## monoclinic YSc2Te4 (C2/m)
r²SCAN+rVV10 results
electrons per atom (filled shells, Y 4d): 2.0
electrons per atom (filled shells, Sc 3d): 1.7
band centre from the Fermi level (filled shells, Sc 3d): -3.00 eV
electrons per atom (filled shells, Te 5s): 1.7
band centre from the Fermi level (filled shells, Te 5s): -11.89 eV
electrons per atom (filled shells, Te 5p): 4.6

## orthorhombic CaLa2PdIn3Ge2 (Amm2)
r2SCAN results
electrons per atom (filled shells, La 5d): 2.2
band centre from the Fermi level (filled shells, La 5d): -2.43 eV
electrons per atom (filled shells, La 4f): 0.2
band centre from the Fermi level (filled shells, La 4f): -1.74 eV
electrons per atom (filled shells, Pd 4d): 9.3
band centre from the Fermi level (filled shells, Pd 4d): -3.34 eV

## euclase (BeAlSiO4(OH))
r2SCAN results
electrons per atom (filled shells, Al 3p): 0.7
band centre from the valence band top (filled shells, Al 3p): -4.19 eV
electrons per atom (filled shells, H 1s): 0.3
band centre from the valence band top (filled shells, H 1s): -5.72 eV
electrons per atom (filled shells, Si 3p): 0.9
band centre from the valence band top (filled shells, Si 3p): -4.52 eV

## CrPdAl2 (P4/mmm)
r2SCAN results
electrons per atom (filled shells, Cr 3d): 5.2
band centre from the Fermi level (filled shells, Cr 3d): -2.32 eV
electrons per atom (filled shells, Pd 4d): 9.3
band centre from the Fermi level (filled shells, Pd 4d): -4.10 eV
electrons per atom (filled shells, Al 3p): 2.2
band centre from the Fermi level (filled shells, Al 3p): -3.99 eV

## tetragonal Ti2Ir5ZnB2 (P4/mbm)
r2SCAN results
electrons per atom (filled shells, Ti 3d): 2.8
band centre from the Fermi level (filled shells, Ti 3d): -2.94 eV
electrons per atom (filled shells, Ir 5d): 8.0
band centre from the Fermi level (filled shells, Ir 5d): -4.13 eV
electrons per atom (filled shells, Zn 3d): 9.9
band centre from the Fermi level (filled shells, Zn 3d): -7.66 eV

## Tc2Al (I4/mmm)
r2SCAN results
electrons per atom (filled shells, Tc 4d): 6.2
band centre from the Fermi level (filled shells, Tc 4d): -2.84 eV
electrons per atom (filled shells, Al 3p): 2.2
band centre from the Fermi level (filled shells, Al 3p): -3.89 eV

## monoclinic Zr7Bi4 (C2/m)
r2SCAN results
electrons per atom (filled shells, Zr 4d): 3.2
band centre from the Fermi level (filled shells, Zr 4d): -1.57 eV
electrons per atom (filled shells, Bi 6s): 1.6
band centre from the Fermi level (filled shells, Bi 6s): -11.63 eV
electrons per atom (filled shells, Bi 6p): 3.6
band centre from the Fermi level (filled shells, Bi 6p): -3.37 eV

## tetragonal AgCuAl2Te4 (I-42m)
r²SCAN+rVV10 results
electrons per atom (filled shells, Ag 4d): 9.9
band centre from the valence band top (filled shells, Ag 4d): -4.15 eV
electrons per atom (filled shells, Cu 3d): 9.8
band centre from the valence band top (filled shells, Cu 3d): -2.09 eV
electrons per atom (filled shells, Al 3p): 1.8
electrons per atom (filled shells, Te 5s): 1.7

## C16H18N4S2 (P21/c)
r²SCAN+rVV10 results
electrons per atom (filled shells, S 3p): 4.4
band centre from the valence band top (filled shells, S 3p): -1.43 eV

## La2Ru3Si5 (P4/mnc)
r2SCAN results
electrons per atom (filled shells, Si 3p): 2.7
band centre from the Fermi level (filled shells, Si 3p): -3.68 eV

## monoclinic C6H9NO5S (P2_1)
r²SCAN+rVV10 results
electrons per atom (filled shells, C 2p): 2.8
band centre from the valence band top (filled shells, C 2p): -4.71 eV
electrons per atom (filled shells, H 1s): 0.5
band centre from the valence band top (filled shells, H 1s): -6.84 eV
electrons per atom (filled shells, O 2p): 4.8
band centre from the valence band top (filled shells, O 2p): -4.03 eV

## trigonal KCaVCl6 (P-31c)
r²SCAN+U+rVV10 results
electrons per atom (filled shells, K 3p): 6.0
band centre from the valence band top (filled shells, K 3p): -11.84 eV
electrons per atom (filled shells, V 3d): 3.3
band centre from the valence band top (filled shells, V 3d): -1.81 eV
electrons per atom (filled shells, Cl 3p): 5.6
band centre from the valence band top (filled shells, Cl 3p): -2.19 eV

## rhombohedral CaGeO3 (R-3)
r2SCAN results
electrons per atom (filled shells, Ge 4s): 0.6
band centre from the valence band top (filled shells, Ge 4s): -6.76 eV
electrons per atom (filled shells, Ge 4p): 1.0
band centre from the valence band top (filled shells, Ge 4p): -3.75 eV
electrons per atom (filled shells, O 2p): 5.1
band centre from the valence band top (filled shells, O 2p): -1.82 eV

## monoclinic AsS2 (P2_1)
r²SCAN+rVV10 results
electrons per atom (filled shells, As 4s): 1.8
band centre from the valence band top (filled shells, As 4s): -10.21 eV
electrons per atom (filled shells, As 4p): 2.7
electrons per atom (filled shells, S 3p): 4.3
band centre from the valence band top (filled shells, S 3p): -3.01 eV

## tetragonal CaLaCo4B4 (P4/mmm)
r2SCAN results
electrons per atom (filled shells, La 5d): 2.1
band centre from the Fermi level (filled shells, La 5d): -2.98 eV
electrons per atom (filled shells, La 4f): 0.2
band centre from the Fermi level (filled shells, La 4f): -2.16 eV
electrons per atom (filled shells, Co 3d): 7.9
band centre from the Fermi level (filled shells, Co 3d): -2.38 eV

## monoclinic Am4NiCu3 (Pm)
r2SCAN results
electrons per atom (filled shells, Am 6d): 2.0
band centre from the Fermi level (filled shells, Am 6d): -2.19 eV
electrons per atom (filled shells, Am 5f): 6.7
band centre from the Fermi level (filled shells, Am 5f): -0.64 eV
electrons per atom (filled shells, Ni 3d): 8.9
band centre from the Fermi level (filled shells, Ni 3d): -1.71 eV